First-principles data

Compound, Space group, Case, Method, Remark, Quadrupole coupling eQVzz/h of ¹⁷O [MHz], Net spin on the atom (in its Voronoi cell) [electrons]
alpha-quartz SiO2, P3221, "Ga on Si's site next to N on O's site, charge 0, spin 1, about C1 symmetry, nucleus: O with 2 Si at 1.59 to 1.62 Å, 2.67 Å from the atom with the most spin", r2SCAN on HSE06 geometries, -, -4.95, 0.044
monoclinic HfO₂, -, "H–Mg defect pair (Hᵢ–Mg_{Hf}), charge 0, spin 1/2, about C1 symmetry, nucleus: O with 1 Mg at 2.13 Å and 3 Hf at 2.14 to 2.22 Å, 2.6 Å from the atom with the most spin", r2SCAN on HSE06 geometries, this charge is never the stable one, 0.80, 0.033